DFT results

When a surface O atom (bonded to 2 H and Hf; donating an H bond to Br; 0.4 Å above the adsorbate-free surface's top heavy atom) beside reacted HBr (split into Br (on Hf) and H (on O)) on hydroxyl-covered monoclinic HfO2(-111) with OH densities of 2.3 nm⁻² (terminal) and 2.3 nm⁻² (bridging) (adsorbed at a surface density of 0.76 × 10¹⁴ per cm²) is calculated with HSE06 ΔSCF on r2SCAN+rVV10 geometries (remark: its lab check passed, but had no case like this; other products may be lower), the core-level O 1s binding energy (from the vacuum level of the adsorbate-free surface, calibrated to one measured line) is 538.61 eV and the core-level O 1s binding-energy shift (relative to the substrate's own line) is 3.42 eV. We ran PBEsol ΔSCF on r2SCAN+rVV10 geometries on a surface O atom (bonded to H and 2 Al; donating an H bond to F; 0.2 Å below the adsorbate-free surface's top heavy atom) beside reacted HF (split into F (on Al) and H (on O)) on bare non-crystalline Al2O3 (adsorbed at a surface density of 0.90 × 10¹⁴ per cm²) (remark: its lab check passed, but had no case like this; one small patch, and a learned potential made the glass; other products may be lower) and found that its core-level O 1s binding energy (from the vacuum level of the adsorbate-free surface, calibrated to one measured line) is 538.15 eV and its core-level O 1s binding-energy shift (relative to the substrate's own line) is 1.26 eV. We ran r2SCAN ΔSCF on r2SCAN+rVV10 geometries on a surface O atom (bonded to H and Si, and to Sn of the adsorbate; donating an H bond to O; 0.3 Å below the adsorbate-free surface's top heavy atom) beside intact adsorbed Sn(OMe)4 on α-cristobalite SiO2(101) with 4.9 single silanols per nm² (coverage 0.61 per nm²) (remark: its lab check passed, but had no case like this) and found that its core-level O 1s binding energy (from the vacuum level of the adsorbate-free surface, calibrated to one measured line) is 538.77 eV, its core-level O 1s binding-energy shift (relative to the substrate's own line) is 0.79 eV, its initial-state part of the O 1s shift (relative to the substrate's own line) is 0.84 eV and its final-state (screening) part of the O 1s shift (relative to the substrate's own line) is -0.05 eV.